Relaxed structures from a DFT study of interstitial O near the interface of amorphous Hf0.5Zr0.5O2 on amorphous SiO2

They can include metastable forms and reference structures, such as a clean host or a free molecule. Learned potentials proposed many of the starting structures, and made any amorphous part.

A periodic cell (Hf20O151Si35Zr20, charge -2), relaxed in r2SCAN:
226
Lattice="11 0 0 0 11 0 0 0 24.4819" pbc="T T T"
O 7.033 3.708 0.045
Si 7.986 2.387 0.185
Hf 8.056 7.387 0.186
Zr 3.283 10.766 0.266
O 1.212 3.284 0.532
O 0.779 8.653 0.519
O 7.024 1.274 0.929
Hf 4.321 7.59 0.959
O 9.308 2.806 1.055
Zr 10.631 4.69 1.165
O 6.246 8.006 1.25
O 1.55 0.269 1.295
Hf 10.77 10.263 1.308
O 8.693 5.787 1.355
O 9.058 8.707 1.505
Zr 7.314 10.123 1.554
O 3.952 0.899 1.883
O 3.434 9.279 1.9
O 9.098 0.207 1.993
Zr 2.223 2.166 2.094
O 0.672 5.936 2.245
O 4.187 3.345 2.487
O 3.398 6.724 2.503
Hf 5.666 1.965 2.734
O 7.373 3.033 2.932
O 5.821 10.848 2.933
O 0.246 1.703 2.988
O 0.241 9.222 3.045
Hf 9.289 2.005 3.089
Hf 7.817 5.026 3.065
O 9.782 4.217 3.197
Hf 1.616 7.66 3.297
O 1.718 3.65 3.445
O 7.587 9.274 3.392
O 5.881 5.499 3.45
Zr 3.673 10.482 3.549
Zr 3.905 5.033 3.663
Zr 9.405 8.38 3.729
O 2.579 1.1 3.972
O 8.203 6.721 4.107
O 8.207 0.742 4.356
O 10.957 7.147 4.376
Zr 0.28 5.115 4.467
O 2.734 8.815 4.55
O 5.432 1.731 4.703
O 2.197 6.041 4.686
Zr 6.669 10.286 4.89
Hf 1.145 2.14 4.985
O 9.989 2.489 5.188
O 7.496 4.5 5.348
O 4.654 10.271 5.261
O 3.908 3.92 5.383
O 0.289 0.306 5.519
O 6.171 8.343 5.455
O 4.574 6.36 5.62
Zr 6.626 6.387 5.557
O 9.151 9.243 5.565
O 1.304 3.947 5.902
Zr 9.249 0.556 6.078
O 10.103 5.256 6.061
Hf 4.191 8.431 6.211
Hf 4.474 2.238 6.414
Zr 8.923 3.796 6.542
Hf 2.78 5.227 6.624
O 2.406 1.611 6.662
O 7.338 10.779 6.745
Zr 1.085 10.333 7.058
O 7.903 6.922 7.171
O 0.454 8.329 7.244
O 8.441 1.927 7.269
O 2.944 9.775 7.345
O 3.117 7.101 7.453
Zr 9.358 8.418 7.522
O 4.893 0.61 7.595
O 5.931 2.935 7.68
O 10.043 10.482 7.685
O 3.434 3.72 7.993
O 1.242 5.59 8.02
O 5.14 8.713 8
O 0.061 3.061 8.166
Zr 6.802 1.021 8.322
O 5.744 5.763 8.332
O 8.802 4.342 8.54
Zr 1.861 2.287 8.607
O 1.071 0.411 8.747
Hf 1.617 7.5 8.779
Hf 7.699 6.018 9.05
O 8.461 9.308 9.071
Hf 4.054 10.401 9.052
Zr 10.814 4.721 9.229
O 9.729 6.738 9.181
Hf 5.088 4.03 9.361
Hf 4.856 7.408 9.492
O 3.412 1.361 9.611
O 6.029 10.519 9.65
O 3.12 8.568 9.688
O 0.353 8.942 9.743
O 8.421 1.13 9.76
Zr 10.142 10.708 9.828
O 3.712 5.838 10.034
O 6.851 7.471 10.079
O 5.957 2.24 10.189
O 6.887 4.589 10.314
O 1.404 3.628 10.404
O 1.029 6.284 10.466
Hf 7.996 2.897 10.694
Zr 7.28 9.378 10.848
O 9.829 3.769 10.966
O 10.87 1.019 11.089
Zr 10.436 7.684 11.091
O 3.973 3.71 11.156
O 5.09 8.435 11.355
O 9.368 9.419 11.357
O 3.861 10.675 11.4
Hf 4.226 1.731 11.51
Hf 2.54 5.141 11.526
Hf 0.266 2.691 11.947
O 8.918 6.551 11.883
O 7.181 10.854 12.183
Si 4.204 9.39 12.306
O 2.361 1.917 12.442
O 7.896 2.364 12.546
O 0.537 7.461 12.713
O 7.256 8.18 13.005
Si 6.976 1.138 13.116
O 5.434 1.625 13.062
O 0.966 4.387 13.142
O 3.43 5.938 13.135
O 2.91 8.763 13.073
Si 8.354 6.997 13.307
O 5.187 9.754 13.579
O 0.28 1.935 13.836
Si 1.802 1.441 13.912
O 1.901 10.872 14.132
O 7.657 5.809 14.156
Si 0.086 7.461 14.246
Si 6.189 8.649 14.176
O 9.476 7.688 14.268
Si 2.257 9.354 14.437
O 9.617 4.171 14.493
Si 4.309 6.06 14.467
O 5.372 7.298 14.482
O 7.463 0.831 14.636
Si 0.224 4.529 14.612
O 5.029 4.613 14.701
O 2.75 2.142 15.009
O 0.414 6.087 15.006
O 0.913 8.639 14.965
Si 8.33 4.814 15.244
O 7.094 9.299 15.363
O 3.316 9.263 15.66
O 7.193 3.808 15.84
Si 7.672 10.774 15.808
O 3.523 6.328 15.888
O 0.676 3.79 15.982
Si 5.577 3.885 16.042
O 4.959 2.411 16.319
O 9.213 10.831 16.346
Si 3.416 1.961 16.46
O 8.879 5.671 16.506
O 3.205 0.476 17.023
O 0.345 1.331 16.965
O 6.813 0.201 17.11
Si 3.373 9.894 17.134
Si 0.926 2.845 17.252
O 5.029 4.741 17.328
Si 4.297 6.2 17.312
Si 10.027 0.567 17.543
O 2.53 2.853 17.491
O 5.555 7.202 17.513
O 4.797 9.669 17.805
Si 8.943 5.708 18.107
O 2.354 9.12 18.123
O 9.17 1.709 18.342
Si 6.181 10.296 18.267
O 3.248 6.582 18.485
O 0.219 3.329 18.634
O 10.29 6.452 18.586
O 8.774 4.231 18.716
O 7.08 9.003 18.651
O 10.397 10.488 18.693
O 7.749 6.515 18.759
Si 6.512 7.49 18.784
Si 9.71 3.013 19.153
Si 2.623 7.921 19.189
O 5.979 0.2 19.574
O 1.24 7.529 19.847
Si 10.695 7.168 19.976
O 5.807 7.184 20.202
Si 9.904 10.147 20.203
O 9.886 8.537 20.309
O 3.584 8.457 20.395
O 8.428 10.721 20.519
Si 7.018 0.462 20.772
O 9.641 2.844 20.771
O 7.194 2.054 20.878
O 10.455 6.138 21.204
Si 4.666 7.604 21.263
O 10.92 10.858 21.251
Si 8.324 2.834 21.731
O 3.884 6.313 21.846
O 7.784 4.313 22.073
O 6.342 10.935 22.125
O 5.4 8.501 22.407
Si 0.421 0.299 22.726
O 0.979 1.843 22.695
O 1.025 7.519 22.668
O 5.206 4.269 22.754
Si 10.654 6.589 22.759
O 2.6 4.101 22.869
Si 3.864 5.152 23.001
O 8.512 2.044 23.145
O 1.72 10.254 23.052
Si 6.697 4.664 23.243
Si 6.137 9.738 23.165
O 9.428 7.474 23.267
Si 1.962 2.793 23.609
O 6.809 6.197 23.642
Si 1.601 8.649 23.637
O 10.808 5.345 23.775
O 7.515 9.365 23.932
O 10.409 10.974 23.907
O 3.183 8.574 23.98
O 3.096 1.786 24.181
O 3.933 5.903 24.421
O 5.243 10.286 24.404

A periodic cell (Hf20O151Si35Zr20, charge -2), relaxed in r2SCAN:
226
Lattice="11 0 0 0 11 0 0 0 24.4819" pbc="T T T"
O 7.119 3.713 0.06
Hf 8.095 7.382 0.121
Si 8.058 2.366 0.177
Zr 3.332 10.768 0.245
O 0.773 8.709 0.452
O 1.3 3.275 0.554
O 7.076 1.216 0.822
O 9.393 2.779 1.034
Hf 4.35 7.595 0.959
Zr 10.672 4.664 1.156
O 6.282 7.983 1.213
O 1.614 0.276 1.274
O 8.809 5.811 1.291
Hf 10.826 10.314 1.315
O 9.09 8.736 1.399
Zr 7.33 10.127 1.486
O 3.981 0.885 1.888
O 3.477 9.271 1.904
O 9.109 0.181 2.007
Zr 2.236 2.133 2.147
O 0.624 5.951 2.361
O 4.167 3.332 2.519
O 3.409 6.702 2.504
Hf 5.67 1.933 2.711
O 7.403 2.941 2.764
O 5.886 10.829 2.926
O 0.259 1.565 3.002
Hf 7.829 4.939 2.957
O 0.292 9.1 2.97
Hf 9.314 1.959 3.138
O 9.838 4.158 3.134
Hf 1.676 7.604 3.349
O 7.62 9.199 3.313
O 5.909 5.476 3.425
O 1.631 3.596 3.471
Zr 9.403 8.301 3.49
Zr 3.728 10.457 3.559
Zr 3.947 5.026 3.707
O 2.602 1.066 4.007
O 8.327 6.644 4.054
O 8.256 0.656 4.397
Zr 0.272 5.038 4.454
O 2.785 8.776 4.54
O 10.95 7.149 4.59
O 5.426 1.748 4.657
O 2.186 6.001 4.69
O 7.75 4.339 4.895
Zr 6.751 10.116 4.891
Hf 1.137 2.092 5.046
O 10.011 2.467 5.19
O 4.754 10.191 5.223
O 3.842 3.86 5.381
O 6.182 8.19 5.386
O 9.347 9.127 5.372
Zr 6.706 6.197 5.519
O 0.329 0.253 5.615
O 4.591 6.239 5.64
O 1.226 3.961 5.919
Zr 9.287 0.453 6.126
O 10.026 5.363 6.178
Hf 4.237 8.339 6.203
Hf 4.454 2.17 6.36
Zr 9.889 7.419 6.503
Zr 8.723 3.766 6.567
O 2.438 1.649 6.666
Hf 2.781 5.206 6.681
O 7.418 10.626 6.762
O 7.094 4.955 7.092
O 8.011 7.189 7.061
Zr 1.065 10.159 7.113
O 8.361 1.886 7.192
O 2.981 9.79 7.169
O 0.59 8.169 7.319
O 4.939 0.5 7.479
O 3.11 7.077 7.495
O 5.885 2.755 7.686
O 10.046 10.464 7.809
O 3.426 3.723 8.011
O 5.124 8.704 7.967
O 1.247 5.532 8.093
O 0.102 2.89 8.207
Zr 6.808 0.906 8.286
Zr 1.907 2.253 8.632
O 8.863 4.162 8.645
O 5.399 5.766 8.675
O 1.365 0.238 8.792
Hf 7.634 5.954 8.806
Hf 3.95 10.456 8.918
Hf 1.717 7.368 9.043
O 9.657 6.527 9.157
Hf 5.158 3.855 9.309
Zr 10.797 4.617 9.261
Hf 4.832 7.478 9.516
O 3.584 1.45 9.591
O 3.119 8.752 9.642
O 6.001 10.434 9.647
O 8.477 1.029 9.692
O 0.399 8.826 9.849
Zr 10.273 10.674 9.801
O 6.897 7.567 9.894
O 6.056 2.153 10.234
O 6.94 4.524 10.202
O 3.245 6.297 10.199
O 1.448 3.555 10.417
Hf 8.076 2.865 10.572
O 0.78 6.123 10.6
O 9.035 9.284 10.732
O 9.882 3.724 11.015
Zr 10.227 7.531 10.954
Zr 7.027 9.363 11.014
O 0.007 0.959 11.062
O 4.03 3.817 11.058
O 5.049 8.422 11.446
Hf 4.274 1.776 11.53
O 3.881 10.742 11.47
Hf 2.488 5.12 11.574
Hf 0.295 2.651 11.954
O 8.818 6.569 12.069
Si 4.141 9.425 12.349
O 7.229 10.858 12.277
O 2.432 2.007 12.475
O 8.005 2.357 12.473
O 0.275 7.787 12.633
Si 7.051 1.218 13.121
O 5.511 1.714 13.057
O 0.952 4.391 13.102
O 7.169 8.219 13.127
O 2.857 8.758 13.089
O 3.4 5.912 13.184
Si 8.287 7.064 13.478
O 5.12 9.799 13.626
O 0.317 1.911 13.838
Si 1.861 1.499 13.932
O 2.016 10.933 14.132
Si 10.985 7.621 14.19
Si 6.092 8.705 14.287
O 9.585 4.19 14.398
O 7.624 5.9 14.385
O 9.385 7.824 14.41
Si 0.18 4.613 14.538
Si 4.258 6.064 14.52
Si 2.239 9.394 14.453
O 5.279 7.347 14.581
O 7.488 0.924 14.664
O 5.033 4.645 14.761
O 0.362 6.19 14.82
O 2.766 2.243 15.03
O 0.866 8.732 14.962
Si 8.357 4.776 15.292
O 7.006 9.405 15.44
O 3.284 9.281 15.685
Si 7.663 10.866 15.842
O 7.19 3.809 15.906
O 0.667 3.907 15.914
O 3.418 6.287 15.916
Si 5.573 3.929 16.111
O 4.917 2.473 16.428
O 9.214 10.895 16.359
Si 3.361 2.035 16.508
O 9.12 5.438 16.553
O 3.055 0.54 17.012
O 0.288 1.463 16.956
Si 3.336 9.968 17.135
O 6.867 0.328 17.171
Si 0.865 2.983 17.21
Si 4.177 6.219 17.347
O 5.053 4.841 17.375
O 2.463 2.956 17.501
Si 9.992 0.677 17.552
O 5.285 7.379 17.578
O 4.787 9.886 17.751
Si 8.92 5.741 18.11
O 2.386 9.133 18.137
O 9.125 1.839 18.319
O 7.608 6.593 18.318
Si 6.17 10.418 18.285
O 3.085 6.509 18.51
O 0.126 3.513 18.56
O 10.187 6.581 18.629
Si 6.427 7.559 18.708
O 6.999 9.074 18.664
O 10.37 10.613 18.718
O 8.686 4.37 18.926
Si 9.666 3.122 19.164
Si 2.6 7.917 19.193
O 5.955 0.295 19.606
O 1.195 7.661 19.869
Si 10.662 7.259 20.007
O 5.904 7.139 20.183
Si 9.885 10.232 20.222
O 3.647 8.396 20.346
O 9.844 8.621 20.344
O 8.406 10.796 20.532
Si 6.999 0.535 20.801
O 9.686 2.846 20.768
O 7.2 2.122 20.911
O 10.486 6.174 21.196
Si 4.737 7.566 21.225
O 10.911 10.917 21.271
Si 8.378 2.86 21.737
O 3.969 6.279 21.826
O 7.857 4.342 22.093
O 6.32 10.982 22.143
O 5.431 8.511 22.353
Si 0.455 0.337 22.733
O 1.02 1.875 22.705
O 1.1 7.51 22.652
O 5.261 4.235 22.785
Si 10.731 6.583 22.756
O 2.658 4.101 22.874
Si 3.927 5.14 23.003
O 1.754 10.277 23.014
O 8.582 2.052 23.13
Si 6.157 9.737 23.135
O 9.495 7.462 23.246
Si 6.752 4.652 23.253
Si 2.034 2.789 23.617
O 6.826 6.193 23.624
Si 1.634 8.677 23.604
O 10.908 5.342 23.771
O 10.457 0.029 23.932
O 7.547 9.352 23.864
O 3.212 8.595 23.975
O 3.174 1.756 24.124
O 3.974 5.915 24.411
O 5.291 10.242 24.417

A periodic cell (Hf20O151Si35Zr20, charge -2), relaxed in r2SCAN:
226
Lattice="11 0 0 0 11 0 0 0 24.4819" pbc="T T T"
O 7.075 3.681 0.062
Si 8.041 2.364 0.187
Hf 8.106 7.359 0.2
Zr 3.318 10.732 0.234
O 1.266 3.247 0.521
O 0.833 8.621 0.52
O 7.067 1.24 0.899
Hf 4.383 7.578 0.931
O 9.364 2.776 1.055
Zr 10.677 4.649 1.154
O 1.59 0.241 1.275
O 8.749 5.739 1.333
O 6.31 7.995 1.271
Hf 10.81 10.233 1.301
O 9.113 8.684 1.502
Zr 7.372 10.09 1.544
O 3.995 0.862 1.851
O 3.471 9.245 1.866
O 9.147 0.193 1.993
Zr 2.27 2.129 2.084
O 0.714 5.9 2.234
O 4.234 3.312 2.435
O 3.456 6.701 2.465
Hf 5.719 1.93 2.655
O 7.43 2.983 2.906
O 5.891 10.826 2.886
O 0.307 1.676 2.997
Hf 7.859 4.979 3.038
O 0.291 9.206 3.042
Hf 9.355 1.973 3.108
O 9.832 4.181 3.199
Hf 1.677 7.631 3.255
O 1.792 3.628 3.436
O 5.921 5.479 3.406
O 7.685 9.291 3.409
Zr 3.713 10.446 3.519
Zr 3.935 4.991 3.611
Zr 9.483 8.371 3.757
O 2.634 1.073 3.951
O 8.273 6.7 4.048
O 8.311 0.717 4.401
O 0.031 7.13 4.377
Zr 0.327 5.1 4.458
O 2.786 8.784 4.496
O 5.518 1.699 4.639
O 2.265 6.024 4.644
Zr 6.729 10.307 4.865
Hf 1.218 2.13 4.994
O 10.06 2.453 5.204
O 4.725 10.241 5.194
O 7.522 4.477 5.289
O 3.99 3.946 5.354
O 6.256 8.347 5.402
Zr 6.684 6.403 5.472
O 0.392 0.29 5.598
O 9.294 9.203 5.627
O 4.65 6.353 5.655
O 1.356 3.962 5.888
O 10.123 5.218 6.043
Zr 9.347 0.524 6.137
Hf 4.265 8.406 6.183
Hf 4.567 2.249 6.321
Zr 8.925 3.761 6.5
O 2.554 1.726 6.583
Hf 2.831 5.256 6.616
O 7.421 10.723 6.742
O 3.053 9.801 7.127
Zr 1.146 10.158 7.053
O 7.851 6.865 7.171
O 8.494 1.888 7.294
O 0.477 8.232 7.358
O 4.941 0.609 7.505
O 3.1 7.123 7.452
Zr 9.364 8.351 7.578
O 6.015 2.884 7.659
O 10.183 10.503 7.816
O 3.489 3.784 7.977
O 1.27 5.54 8.041
O 5.176 8.683 7.956
O 0.111 2.941 8.163
Zr 6.833 0.922 8.306
Zr 1.962 2.302 8.539
O 8.813 4.346 8.464
O 5.601 5.731 8.518
O 1.663 0.261 8.687
Hf 3.886 10.55 8.927
Hf 1.677 7.393 8.951
O 8.41 9.293 9.035
Hf 7.633 5.981 9.066
Zr 10.802 4.662 9.17
O 9.625 6.725 9.184
Hf 5.151 3.858 9.31
Hf 4.805 7.486 9.481
O 3.622 1.61 9.589
O 3.094 8.757 9.585
O 5.941 10.52 9.616
O 8.432 1.02 9.793
O 0.332 8.859 9.834
Zr 10.097 10.602 9.92
O 3.292 6.243 10.096
O 6.811 7.462 10.097
O 6.042 2.185 10.237
O 6.949 4.501 10.289
O 1.447 3.603 10.372
O 0.795 6.152 10.504
Hf 8.026 2.812 10.7
Zr 7.17 9.403 10.82
O 0.027 0.988 10.934
O 9.851 3.708 10.9
O 4.032 3.864 11.093
Zr 10.319 7.59 11.106
O 5.051 8.527 11.341
O 9.264 9.374 11.365
O 3.822 10.803 11.428
Hf 2.468 5.161 11.535
Hf 4.243 1.824 11.551
Hf 0.298 2.663 11.871
O 8.829 6.498 11.977
O 7.112 10.86 12.183
Si 4.165 9.486 12.292
O 2.39 2.005 12.457
O 7.969 2.317 12.562
O 0.496 7.475 12.688
O 7.187 8.195 13.046
O 2.882 8.804 13.038
Si 6.981 1.144 13.128
O 5.468 1.719 13.087
O 0.9 4.383 13.091
O 3.35 5.931 13.165
Si 8.289 7.03 13.379
O 5.133 9.805 13.592
O 0.257 1.898 13.755
Si 1.793 1.471 13.898
O 1.925 10.905 14.118
Si 0.053 7.488 14.223
Si 6.108 8.675 14.196
O 7.605 5.883 14.295
O 9.447 7.749 14.277
O 9.551 4.177 14.411
Si 2.247 9.377 14.419
Si 4.24 6.069 14.483
O 5.27 7.333 14.489
O 7.455 0.818 14.644
Si 0.154 4.543 14.552
O 4.992 4.636 14.715
O 0.899 8.659 14.935
O 2.704 2.189 15.009
O 0.361 6.096 14.959
Si 8.309 4.79 15.259
O 7.011 9.31 15.399
O 3.288 9.278 15.659
O 7.154 3.798 15.849
Si 7.63 10.773 15.829
O 0.608 3.783 15.911
O 3.447 6.314 15.904
Si 5.539 3.904 16.054
O 4.897 2.441 16.347
O 9.17 10.814 16.371
Si 3.351 1.991 16.467
O 8.988 5.519 16.531
O 0.281 1.356 16.95
O 3.108 0.501 17.006
O 6.784 0.248 17.124
Si 3.329 9.922 17.131
Si 0.852 2.878 17.21
O 5.02 4.782 17.339
Si 4.231 6.211 17.321
O 2.453 2.892 17.478
O 5.433 7.282 17.511
Si 9.98 0.582 17.55
O 4.748 9.766 17.822
Si 8.93 5.69 18.119
O 2.339 9.112 18.121
O 9.119 1.734 18.337
Si 6.143 10.354 18.284
O 3.177 6.552 18.503
O 0.135 3.393 18.574
O 10.256 6.455 18.614
O 7.697 6.566 18.563
Si 6.463 7.524 18.734
O 7.021 9.043 18.654
O 10.376 10.515 18.703
O 8.694 4.268 18.838
Si 9.661 3.032 19.158
Si 2.602 7.918 19.196
O 5.968 0.25 19.598
O 1.21 7.579 19.866
Si 10.674 7.18 19.991
O 5.829 7.151 20.172
Si 9.89 10.152 20.21
O 9.845 8.541 20.313
O 3.6 8.428 20.384
O 8.422 10.74 20.528
Si 7.015 0.482 20.795
O 9.664 2.816 20.773
O 7.199 2.071 20.918
O 10.46 6.133 21.207
Si 4.693 7.574 21.241
O 10.925 10.837 21.253
Si 8.36 2.831 21.747
O 3.922 6.279 21.826
O 7.839 4.314 22.106
O 6.35 10.928 22.142
O 5.443 8.472 22.376
Si 0.444 0.271 22.722
O 1.008 1.813 22.689
O 1.066 7.474 22.67
O 5.252 4.245 22.761
Si 10.691 6.553 22.764
O 2.643 4.07 22.855
Si 3.903 5.126 22.991
O 1.74 10.218 23.036
O 8.566 2.028 23.149
Si 6.174 9.701 23.155
Si 6.736 4.648 23.266
O 9.477 7.444 23.286
Si 2.006 2.758 23.593
Si 1.639 8.614 23.627
O 6.829 6.18 23.674
O 10.851 5.296 23.76
O 3.225 8.548 23.948
O 7.557 9.329 23.913
O 10.437 10.944 23.907
O 3.144 1.743 24.139
O 3.967 5.887 24.404
O 5.278 10.22 24.405

A periodic cell (Hf20O151Si35Zr20), relaxed in r2SCAN:
226
Lattice="11 0 0 0 11 0 0 0 24.4819" pbc="T T T"
Hf 8.072 7.411 0.03
Si 8.024 2.378 0.217
O 7.095 3.75 0.169
Zr 3.288 10.709 0.294
O 0.772 8.636 0.414
O 1.235 3.265 0.537
O 7.048 1.254 0.922
Hf 4.34 7.562 0.965
O 9.337 2.81 1.097
Zr 10.697 4.671 1.111
O 8.788 5.791 1.185
O 6.269 7.98 1.229
Hf 10.788 10.223 1.222
O 1.548 0.231 1.314
O 9.069 8.702 1.368
Zr 7.308 10.092 1.502
O 3.98 0.809 1.917
O 9.134 0.169 1.986
O 3.409 9.221 1.958
Zr 2.26 2.112 2.089
O 0.584 5.978 2.332
O 4.193 3.256 2.419
O 3.398 6.679 2.519
Hf 5.689 1.898 2.725
Hf 7.841 4.917 2.74
O 0.244 9.079 2.942
O 0.295 1.734 3.049
O 7.419 2.936 2.986
O 5.895 10.792 2.952
Hf 9.316 1.922 3.137
O 9.763 4.201 3.173
Hf 1.691 7.65 3.342
O 7.619 9.145 3.307
O 1.82 3.717 3.375
O 5.886 5.329 3.359
Zr 9.396 8.221 3.444
Zr 3.761 4.895 3.595
Zr 3.725 10.452 3.595
O 8.226 6.512 3.914
O 2.586 1.058 3.984
O 8.289 0.589 4.394
Zr 0.281 5.066 4.403
O 10.912 7.153 4.559
O 2.739 8.801 4.602
O 5.373 1.703 4.665
O 2.137 6.021 4.672
Zr 6.772 10.088 4.898
Hf 1.15 2.053 5.038
O 10.008 2.429 5.206
Zr 6.47 6.165 5.21
O 4.771 10.156 5.256
O 3.886 3.899 5.359
O 9.271 9.017 5.351
O 4.477 6.307 5.538
O 6.226 8.158 5.456
O 7.442 4.401 5.553
O 0.35 0.231 5.662
O 1.248 3.932 5.843
Zr 9.284 0.392 6.146
O 10.107 5.367 6.115
Hf 4.236 8.362 6.246
Hf 4.501 2.226 6.395
Zr 9.884 7.412 6.524
Zr 8.942 3.686 6.593
Hf 2.766 5.206 6.639
O 2.482 1.677 6.655
O 7.387 10.648 6.755
O 7.907 6.491 6.928
O 8.443 1.838 7.237
Zr 1.041 10.114 7.169
O 0.615 8.074 7.271
O 2.976 9.799 7.287
O 3.17 7.041 7.511
O 4.958 0.579 7.556
O 8.078 7.8 7.613
O 5.985 2.886 7.664
O 9.975 10.304 7.776
O 3.482 3.738 7.984
O 5.157 8.704 8.009
O 0.058 2.977 8.114
O 1.27 5.498 8.09
Zr 6.841 0.954 8.303
O 8.779 4.245 8.535
O 5.683 5.769 8.451
Zr 1.883 2.264 8.589
O 1.122 0.353 8.739
Hf 7.719 6.044 9.034
Hf 1.76 7.338 9.022
Hf 4.065 10.408 9.004
Hf 5.189 3.934 9.292
Zr 10.807 4.613 9.282
O 9.745 6.483 9.26
Hf 4.874 7.415 9.513
O 3.466 1.367 9.58
O 8.486 1.065 9.73
O 3.17 8.671 9.675
O 6.089 10.44 9.666
O 0.444 8.841 9.775
Zr 10.227 10.705 9.781
O 3.398 6.118 10.079
O 6.883 7.511 10.088
O 6.023 2.177 10.161
O 6.954 4.567 10.294
O 1.424 3.531 10.382
O 0.907 6.16 10.618
Hf 8.018 2.853 10.678
O 9.055 9.266 10.733
O 9.856 3.681 10.969
O 4.034 3.764 11.035
Zr 10.346 7.592 11.011
O 10.957 0.914 11.116
Zr 7.06 9.373 11.101
O 5.055 8.395 11.425
O 3.905 10.69 11.406
Hf 4.218 1.753 11.5
Hf 2.526 5.083 11.568
Hf 0.289 2.623 11.96
O 8.898 6.603 12.058
Si 4.153 9.393 12.336
O 7.295 10.899 12.302
O 2.404 1.968 12.459
O 7.914 2.41 12.559
O 0.338 7.84 12.684
O 5.448 1.66 13.019
O 0.975 4.368 13.078
O 3.432 5.916 13.132
O 7.218 8.227 13.135
O 2.885 8.75 13.107
Si 6.994 1.218 13.177
Si 8.34 7.064 13.476
O 5.171 9.79 13.571
O 0.309 1.905 13.837
Si 1.849 1.474 13.941
O 1.994 10.907 14.12
Si 0.03 7.617 14.241
O 7.656 5.89 14.347
Si 6.115 8.697 14.288
O 9.603 4.18 14.361
O 9.427 7.815 14.426
Si 0.198 4.587 14.529
Si 4.275 6.059 14.491
O 5.301 7.338 14.545
Si 2.276 9.384 14.481
O 7.391 0.937 14.717
O 5.034 4.633 14.721
O 0.399 6.162 14.802
O 2.766 2.224 15.017
O 0.929 8.697 15.03
Si 8.368 4.754 15.264
O 7 9.403 15.452
O 3.358 9.31 15.68
O 7.188 3.796 15.86
O 0.664 3.882 15.908
O 3.422 6.295 15.871
Si 7.636 10.869 15.879
Si 5.573 3.924 16.08
O 9.195 10.931 16.346
O 4.915 2.47 16.402
Si 3.362 2.031 16.503
O 9.124 5.396 16.537
O 3.057 0.538 17.012
O 0.282 1.457 16.976
O 6.856 0.31 17.218
Si 0.862 2.977 17.223
Si 3.348 9.97 17.151
O 5.053 4.847 17.332
Si 4.164 6.216 17.316
O 2.464 2.956 17.491
Si 9.977 0.679 17.562
O 5.255 7.388 17.575
O 4.767 9.89 17.833
Si 8.897 5.723 18.089
O 2.373 9.11 18.107
O 7.568 6.558 18.266
Si 6.167 10.399 18.336
O 9.128 1.833 18.363
O 3.057 6.484 18.471
O 0.127 3.514 18.574
O 10.149 6.591 18.595
Si 6.41 7.536 18.698
O 6.995 9.049 18.689
O 10.321 10.576 18.701
O 8.685 4.37 18.942
Si 9.67 3.127 19.19
Si 2.581 7.891 19.161
O 5.967 0.28 19.655
O 1.171 7.649 19.836
Si 10.64 7.249 19.972
O 5.896 7.109 20.179
Si 9.873 10.208 20.216
O 3.62 8.347 20.336
O 9.823 8.6 20.354
O 8.417 10.796 20.601
Si 7.008 0.542 20.84
O 9.682 2.87 20.808
O 7.202 2.131 20.945
O 10.479 6.149 21.16
Si 4.727 7.544 21.212
O 10.954 10.883 21.224
Si 8.374 2.869 21.77
O 3.989 6.258 21.861
O 6.308 0.021 22.192
O 7.854 4.341 22.177
O 5.411 8.524 22.332
O 1.119 7.479 22.606
Si 0.475 0.3 22.686
O 1.049 1.835 22.686
Si 10.741 6.566 22.705
O 5.249 4.188 22.844
O 2.655 4.07 22.89
Si 3.92 5.114 23.023
O 1.771 10.245 23.018
Si 6.113 9.748 23.132
O 8.543 2.063 23.184
O 9.504 7.447 23.208
Si 6.724 4.646 23.306
Si 2.01 2.77 23.622
O 6.762 6.197 23.646
Si 1.648 8.632 23.57
O 10.92 5.341 23.749
O 7.512 9.359 23.865
O 10.452 10.991 23.868
O 3.215 8.562 23.994
O 3.106 1.758 24.267
O 3.95 5.878 24.445
O 5.259 10.229 24.44
